gaseous Pt(CO)2(SMe2), name: dicarbonyl(dimethyl sulfide)platinum
functional: ωB97X-D3(BJ)
center-to-ligand Pt-C separation: 1.907 Å
Pt–S distance: 2.388 Å
C–Pt–C angle: 127 degrees
smallest ∠(C–Pt–S): 116 degrees
∠(C–Pt–S)_max: 117 degrees